According to r2SCAN meta-GGA, Cu$_{2}$In$_{2}$Mg$_{3}$ (space group R$\bar{3}$m) has a formation energy of -0.08 eV per atom. At the r²SCAN+rVV10 level, Hf$_{3}$SSe$_{2}$Te$_{3}$ (space group P3m1) (biaxially strained by +1.6% in the (0001) plane, cell otherwise fixed) shows a density of states within about 0.2 eV of the Fermi level of 0.154 states/eV per atom, an energy relative to the unstrained cell of 4.692 meV/atom and a mean in-plane stress, positive in tension of 1.870 GPa.